Simulation summary

compound	space group	case	method	remark	result
UIr2Ge2	No. 139	-	CHGNet 0.3.0 (machine-learned potential)	not the ground state	volume 17.7 Å³ per atom
Cd2HgSe2Te	No. 156	-	MGGAC	-	onset of strong absorption (10 per μm) 2.577 eV; reflectance at 589 nm 22.41 %; refractive index at 589 nm 2.780; extinction coefficient at 589 nm 0.208; refractive index at 193 nm 1.735; extinction coefficient at 193 nm 1.718
CuAg3Au3In5	P3m1	-	PET-OMat-S (machine-learned potential)	-	formation energy -0.03 eV per atom
C5H4N2O3Se2	P-1	at 2 GPa	LDA	-	mean electron effective mass 1.95 electron masses